Computed values

Calculations on C_{Ge} (site 3 of 6) in SiGe (space group P3m1) (1 in 18) with HSE06 yield a calculated widest gap near the Fermi level of 0.500 eV and a calculated gap between filled and empty levels of 0.500 eV. Experimentally, Si0.5Ge0.5 (alloy, amorphous) has an optical gap of 1.45 eV (film, hydrogenated a-Si,Ge:H, about 50 at.% Ge, glow discharge, Tauc plot).